formula, case, functional, Si-C distance at the transition state (a bond that the reaction forms) [Å], Si-H distance at the transition state (a bond that the reaction forms) [Å], C-H distance at the transition state (a bond that the reaction breaks) [Å], lower bound on the transition state's imaginary frequency [cm-1]
3C-SiC(001)-2×1 with the rest of the surface covered by H, "reaction SiCl2(g) + CH3* → CH2(SiHCl2)* (insertion in a surface bond) at a surface Si atom, neighbouring Si site occupied by H, cell area 1.52 nm²", r²SCAN+rVV10, 2.26, 1.49, 1.66, 1249